Simulation summary

With PET-MAD-S 1.6 (machine-learned potential), we obtain for a neutral Si vacancy defect in rhombohedral Cu$_{3}$Si$_{2}$ (space group #166) (Si-rich environment, 35 atoms per supercell) a formation energy of -0.30 eV.
Calculations on a neutral P-on-Li antisite defect in beta-FeLiPO$_{4}$ (28-atom simulation cell, with respect to the elemental phases) with r²SCAN yield a formation energy of 7.55 eV.
Calculations on a neutral Ga-on-Fe antisite in Y3Fe4Ga4 (space group I-42m) (33-atom cell, from the pure elements) with r²SCAN yield a formation energy of -0.76 eV.
With PBEsol, we obtain for a neutral Al-on-S antisite in Zr3AlS (space group Cmcm) (30-atom cell, from the pure elements) a formation energy of 4.89 eV.
Calculations on a neutral La vacancy defect (3-fold site) in tetragonal La$_{8}$Ge$_{5}$Sb (space group #82) (28-atom simulation cell, with respect to the elemental phases) with HSE06 (remark: doubtful: it includes the strain energy of another functional's geometry) yield a formation energy of 3.03 eV.
With revTPSS, we obtain for a neutral native Zn interstitial in rhombohedral Zn$_{3}$Cd$_{4}$S$_{4}$Se$_{3}$ (space group #160) (42-atom simulation cell, with respect to the elemental phases) (remark: doubtful: it includes the strain energy of another functional's geometry) a formation energy of 2.25 eV.
With LDA, we obtain for a neutral Ni-on-La antisite defect (7-fold site) in rhombohedral Pb$_{4}$Ni$_{3}$La$_{4}$ (space group #146) (33-atom simulation cell, with respect to the elemental phases) (remark: doubtful: it includes the strain energy of another functional's geometry) a formation energy of 1.60 eV.
Calculations on a neutral Ir vacancy defect in tetragonal Ir$_{2}$MnV (space group #123) (32-atom simulation cell, with respect to the elemental phases) with r²SCAN (remark: doubtful) yield a formation energy of 2.70 eV.
Calculations on a neutral S vacancy defect (site 2 of 3) in monoclinic ordered PtS$_{1.5}$Se$_{0.5}$ (space group #6) (24-atom simulation cell, with respect to the elemental phases) with PET-MAD-S 1.6+D3(BJ) (machine-learned potential) yield a formation energy of 2.55 eV.
With SevenNet-l3i5 (machine-learned potential), we obtain for a neutral Si vacancy defect (site 2 of 5) in monoclinic ordered Zr$_{0.25}$Ti$_{0.75}$Si$_{0.875}$Ge$_{0.125}$ (space group #8) (32-atom simulation cell, with respect to the elemental phases) a formation energy of 2.07 eV.
Calculations on a neutral Co vacancy in Ti4CoPd (space group P4/mmm) (24-atom cell, from the pure elements) with r²SCAN yield a formation energy of 2.01 eV.
Calculations on a neutral Ag-on-Pd antisite defect in rhombohedral AgPd$_{2}$RhMg$_{4}$ (space group #166) (32-atom simulation cell, with respect to the elemental phases) with PBEsol yield a formation energy of 0.96 eV.
Calculations on a neutral Sn-on-Se antisite defect (site 2 of 2) in monoclinic Sn$_{5}$CdSe$_{6}$ (space group #12) (36-atom simulation cell, with respect to the elemental phases) with r²SCAN yield a formation energy of 1.78 eV.
Calculations on a neutral missing tungsten atom in rhombohedral W-Mo-Ru-Ir compound W3Mo3RuIr (space group R3) (32-atom cell, μ_i = μ_i(pure element)) with r²SCAN yield a formation energy of 2.39 eV.
Calculations on a neutral O vacancy defect (site 3 of 4) in triclinic VMnMgP$_{2}$O$_{8}$F$_{2}$ (space group #2) (30-atom simulation cell, with respect to the elemental phases) with HSE06 (remark: doubtful: it includes the strain energy of another functional's geometry) yield a formation energy of 4.60 eV.
Calculations on a neutral Cd-on-Te antisite (site 1 of 5) in MgCd5STe5 (space group P3m1) (36-atom cell, from the pure elements) with r²SCAN yield a formation energy of 3.43 eV.
Calculations on a neutral Br vacancy defect (4-fold site) in rhombohedral KBr$_{3}$ (space group #166) (Br-rich environment, 32 atoms per supercell) with HSE06 (remark: doubtful: it includes the strain energy of another functional's geometry) yield a formation energy of 1.14 eV.
Calculations on a neutral Ti vacancy defect (site 1 of 2) in trigonal Ti$_{3}$Sr$_{2}$BaO$_{9}$ (space group #164) (30-atom simulation cell, with respect to the elemental phases) with PBEsol yield a formation energy of 15.29 eV.
Calculations on a neutral Rh-on-Ti antisite defect in tetragonal Co$_{3}$Rh$_{3}$WTi (space group #115) (32-atom simulation cell, with respect to the elemental phases) with PBEsol yield a formation energy of 3.21 eV.
Calculations on a neutral S vacancy (site 2 of 4) in AuAsS4 (space group P-1) (36-atom cell, from the pure elements) with rVV10 yield a formation energy of 1.01 eV.
With N12, we obtain for a neutral Al-on-Ga antisite defect (site 1 of 2) in trigonal ordered In$_{0.25}$Ga$_{0.25}$Al$_{0.5}$N (space group #156) (48-atom simulation cell, with respect to the elemental phases) (remark: doubtful: it includes the strain energy of another functional's geometry) a formation energy of -1.46 eV.
With PET-OMat-S (machine-learned potential), we obtain for a neutral Si-on-Ge antisite defect in orthorhombic ordered Sn$_{0.25}$Ge$_{0.125}$Si$_{0.625}$ (space group #35) (32-atom simulation cell, with respect to the elemental phases) a formation energy of 0.08 eV.
With MACE-MPA-0 (machine-learned potential), we obtain for a neutral Sc vacancy (site 4 of 4) in Sc7GaN8 (space group C2/m) (32-atom cell, from the pure elements) a formation energy of 7.63 eV.
Calculations on a neutral O interstitial defect in tetragonal Cu$_{2}$TiGe (space group #123) (32-atom simulation cell, with respect to the elemental phases) with LDA (remark: doubtful: it includes the strain energy of another functional's geometry) yield a formation energy of -3.74 eV.